{"formula": "Sr2NiIr2", "sg": "Immm, No. 71", "xc": "r²SCAN", "bandwidth of hyperbolic dispersion [eV]": 0.56, "chroma C*": 2, "lightness index L*": 74.8, "CIELAB red–green component": 2, "CIELAB b*": 1, "smallest eigenvalue of the plasma frequency tensor [eV]": 1.22}
{"formula": "SrMg4Pd", "sg": "Pmma, No. 51", "xc": "r²SCAN", "bandwidth of hyperbolic dispersion [eV]": 0.00, "chroma C*": 3, "lightness index L*": 87, "CIELAB red–green component": -2, "CIELAB b*": -2, "smallest eigenvalue of the plasma frequency tensor [eV]": 3.93}
{"formula": "Fe6Ga2C", "sg": "P4/mmm, No. 123", "xc": "r²SCAN", "bandwidth of hyperbolic dispersion [eV]": 0.00, "chroma C*": 4, "lightness index L*": 76, "CIELAB red–green component": 2, "CIELAB b*": 3, "smallest eigenvalue of the plasma frequency tensor [eV]": 1.78}
{"formula": "La5In2Te2", "sg": "Cmce, No. 64", "xc": "r2SCAN+rVV10", "bandwidth of hyperbolic dispersion [eV]": 0.00, "chroma C*": 12, "lightness index L*": 71, "CIELAB red–green component": 0.00, "CIELAB b*": 12, "smallest eigenvalue of the plasma frequency tensor [eV]": 1.36}
{"formula": "ordered InSb0.5As0.5", "sg": "P-4m2, No. 115", "xc": "r2SCAN+rVV10", "bandwidth of hyperbolic dispersion [eV]": 0.00, "chroma C*": 2, "lightness index L*": 68, "CIELAB red–green component": 1, "CIELAB b*": 0.8, "flat-surface solar absorptance [%]": 62}
{"formula": "LiSr3Sn", "sg": "Cmcm, No. 63", "xc": "r2SCAN+rVV10", "bandwidth of hyperbolic dispersion [eV]": 0.00, "chroma C*": 4, "lightness index L*": 73, "CIELAB red–green component": 2, "CIELAB b*": 3, "smallest eigenvalue of the plasma frequency tensor [eV]": 1.93}
{"formula": "Ho2Hg", "sg": "I4/mmm, No. 139", "xc": "r²SCAN", "bandwidth of hyperbolic dispersion [eV]": 0.00, "chroma C*": 4, "lightness index L*": 74, "CIELAB red–green component": 2, "CIELAB b*": -3, "smallest eigenvalue of the plasma frequency tensor [eV]": 2.82}
{"formula": "Ni6ZnSn", "sg": "P-6m2, No. 187", "xc": "r²SCAN", "bandwidth of hyperbolic dispersion [eV]": 0.00, "chroma C*": 5, "lightness index L*": 83, "CIELAB red–green component": 0.00, "CIELAB b*": 5, "smallest eigenvalue of the plasma frequency tensor [eV]": 1.85}
{"formula": "Pt5B2", "sg": "C2/c", "xc": "r²SCAN", "bandwidth of hyperbolic dispersion [eV]": 0.00, "chroma C*": 7, "lightness index L*": 79, "CIELAB red–green component": 1, "CIELAB b*": 7, "smallest eigenvalue of the plasma frequency tensor [eV]": 3.31}
{"formula": "W2P3", "sg": "C2/m, No. 12", "xc": "r²SCAN", "bandwidth of hyperbolic dispersion [eV]": 0.00, "chroma C*": 4, "lightness index L*": 72, "CIELAB red–green component": 0.00, "CIELAB b*": 3, "smallest eigenvalue of the plasma frequency tensor [eV]": 2.09}
{"formula": "Cr3AlB4", "sg": "Pmmm", "xc": "r²SCAN", "bandwidth of hyperbolic dispersion [eV]": 0.00, "chroma C*": 6, "lightness index L*": 76, "CIELAB red–green component": -2, "CIELAB b*": 5, "flat-surface solar absorptance [%]": 46}
{"formula": "half-Heusler ScPtBi", "xc": "r2SCAN+rVV10", "bandwidth of hyperbolic dispersion [eV]": 0.00, "chroma C*": 3, "lightness index L*": 75.5, "CIELAB red–green component": 2, "CIELAB b*": -3, "flat-surface solar absorptance [%]": 54}
{"formula": "CuAl2-type iron distannide", "xc": "r²SCAN", "bandwidth of hyperbolic dispersion [eV]": 0.00, "chroma C*": 3, "lightness index L*": 84, "CIELAB red–green component": 1, "CIELAB b*": -3, "smallest eigenvalue of the plasma frequency tensor [eV]": 2.57}
{"formula": "Sc4Pt3Ga", "sg": "R-3m, No. 166", "xc": "r²SCAN", "bandwidth of hyperbolic dispersion [eV]": 0.00, "chroma C*": 16.3, "lightness index L*": 69, "CIELAB red–green component": 7, "CIELAB b*": 15, "smallest eigenvalue of the plasma frequency tensor [eV]": 3.75}
{"formula": "Li2Sr2Ge3", "sg": "Cmcm, No. 63", "xc": "r²SCAN", "bandwidth of hyperbolic dispersion [eV]": 0.00, "chroma C*": 9, "lightness index L*": 64, "CIELAB red–green component": -1, "CIELAB b*": -9, "smallest eigenvalue of the plasma frequency tensor [eV]": 2.01}
{"formula": "Sr3Pd2P3", "sg": "Cmcm", "xc": "r²SCAN", "bandwidth of hyperbolic dispersion [eV]": 0.67, "chroma C*": 1, "lightness index L*": 65, "CIELAB red–green component": 1, "CIELAB b*": -1, "smallest eigenvalue of the plasma frequency tensor [eV]": 1.07}
{"formula": "ScHfN", "sg": "P-6m2, No. 187", "xc": "r²SCAN", "bandwidth of hyperbolic dispersion [eV]": 0.00, "chroma C*": 8, "lightness index L*": 74, "CIELAB red–green component": 0.00, "CIELAB b*": 8, "smallest eigenvalue of the plasma frequency tensor [eV]": 2.13}
{"formula": "CrV2Te4", "sg": "Cm", "xc": "r²SCAN", "bandwidth of hyperbolic dispersion [eV]": 0.00, "chroma C*": 3, "lightness index L*": 65, "CIELAB red–green component": -1, "CIELAB b*": -3, "smallest eigenvalue of the plasma frequency tensor [eV]": 1.06}
{"formula": "HfTaRe2", "sg": "Fm-3m, No. 225", "xc": "r²SCAN", "bandwidth of hyperbolic dispersion [eV]": 0.00, "chroma C*": 4, "lightness index L*": 73.7, "CIELAB red–green component": -1, "CIELAB b*": -4, "smallest eigenvalue of the plasma frequency tensor [eV]": 6.72}
{"formula": "Zr2Cu", "sg": "I4/mmm", "xc": "r²SCAN", "bandwidth of hyperbolic dispersion [eV]": 0.00, "chroma C*": 6, "lightness index L*": 81, "CIELAB red–green component": -3, "CIELAB b*": -5, "smallest eigenvalue of the plasma frequency tensor [eV]": 3.50}
{"formula": "Pd5SbP", "sg": "P4/mmm", "xc": "r²SCAN", "bandwidth of hyperbolic dispersion [eV]": 0.00, "chroma C*": 3, "lightness index L*": 78, "CIELAB red–green component": -1, "CIELAB b*": 2, "smallest eigenvalue of the plasma frequency tensor [eV]": 4.62}
{"formula": "AlB2-type magnesium diboride", "sg": "P6/mmm, No. 191", "xc": "r²SCAN", "bandwidth of hyperbolic dispersion [eV]": 0.00, "chroma C*": 20, "lightness index L*": 78, "CIELAB red–green component": 6, "CIELAB b*": 18.7, "smallest eigenvalue of the plasma frequency tensor [eV]": 6.74}
{"formula": "BaSnSb2", "sg": "P21/m", "xc": "r2SCAN+rVV10", "bandwidth of hyperbolic dispersion [eV]": 0.00, "chroma C*": 3, "lightness index L*": 77, "CIELAB red–green component": -3, "CIELAB b*": 0.0, "flat-surface solar absorptance [%]": 51}
{"formula": "Fe5CoGa2", "sg": "P-4m2, No. 115", "xc": "r²SCAN", "bandwidth of hyperbolic dispersion [eV]": 0.00, "chroma C*": 3, "lightness index L*": 80, "CIELAB red–green component": 0.00, "CIELAB b*": 3, "smallest eigenvalue of the plasma frequency tensor [eV]": 6.06}
{"formula": "CrPt5", "sg": "Cmmm, No. 65", "xc": "r2SCAN+rVV10", "bandwidth of hyperbolic dispersion [eV]": 0.00, "chroma C*": 4, "lightness index L*": 87, "CIELAB red–green component": -1, "CIELAB b*": 4, "smallest eigenvalue of the plasma frequency tensor [eV]": 2.99}
{"formula": "BiSc4Te3", "sg": "R-3m, No. 166", "xc": "r²SCAN", "bandwidth of hyperbolic dispersion [eV]": 0.00, "chroma C*": 4, "lightness index L*": 60, "CIELAB red–green component": 4, "CIELAB b*": -2, "smallest eigenvalue of the plasma frequency tensor [eV]": 3.54}
{"formula": "platinum digermanide", "sg": "Pnnm, No. 58", "xc": "r²SCAN", "bandwidth of hyperbolic dispersion [eV]": 0.12, "chroma C*": 6, "lightness index L*": 72, "CIELAB red–green component": 0.00, "CIELAB b*": -6, "smallest eigenvalue of the plasma frequency tensor [eV]": 3.85}
{"formula": "orthorhombic platinum monogermanide", "xc": "r²SCAN", "bandwidth of hyperbolic dispersion [eV]": 0.00, "chroma C*": 3, "lightness index L*": 77, "CIELAB red–green component": -2, "CIELAB b*": -3, "smallest eigenvalue of the plasma frequency tensor [eV]": 4.21}
{"formula": "CaLa2Bi2", "sg": "P4/mbm, No. 127", "xc": "r²SCAN", "bandwidth of hyperbolic dispersion [eV]": 0.00, "chroma C*": 1, "lightness index L*": 69, "CIELAB red–green component": 0.00, "CIELAB b*": -1, "flat-surface solar absorptance [%]": 59}
{"formula": "CaMg4Au2", "sg": "P4_2/mnm, No. 136", "xc": "r²SCAN", "bandwidth of hyperbolic dispersion [eV]": 0.00, "chroma C*": 2.6, "lightness index L*": 91, "CIELAB red–green component": -2, "CIELAB b*": 2, "smallest eigenvalue of the plasma frequency tensor [eV]": 4.55}
{"formula": "Y4Pd3Ga16", "sg": "P4/mmm, No. 123", "xc": "r²SCAN", "bandwidth of hyperbolic dispersion [eV]": 0.00, "chroma C*": 1, "lightness index L*": 83, "CIELAB red–green component": 1, "CIELAB b*": 0.0, "smallest eigenvalue of the plasma frequency tensor [eV]": 2.45}
{"formula": "PaAs", "sg": "Fm-3m, No. 225", "xc": "r²SCAN", "bandwidth of hyperbolic dispersion [eV]": 0.00, "chroma C*": 17, "lightness index L*": 59.4, "CIELAB red–green component": 4, "CIELAB b*": -16, "smallest eigenvalue of the plasma frequency tensor [eV]": 2.61}